Calculated properties

## a free-standing (101) film of 8 cation layers cut from polar orthorhombic (Pca21) ZrO2, polar axis c, bare
r2SCAN+rVV10 results
remark: not checked against measurements; it may have no barrier to the lower form; only metastable
eff. coordination no., cation layer 7 from the positive-polarization side: 6.0
eff. coordination no., cation layer 8 from the positive-polarization side: 4.8

## t-Hf0.5Zr0.5O2 (112) slab in vacuum (P42/nmc, 8 cation layers), indexed on a 3.6 × 3.6 × 5.2 Å cell, Hf and Zr in alternate planes, with 1 × (O replaced by NH) on each face per 37 Å² cell
r2SCAN+rVV10 results
remark: not checked against measurements; it may have no barrier to the lower form; sensitive to the arrangement of H; only metastable
cation layer 7 effective coordination number (layers numbered from the higher-vacuum-level side): 6.3
cation layer 8 effective coordination number (layers numbered from the higher-vacuum-level side): 5.4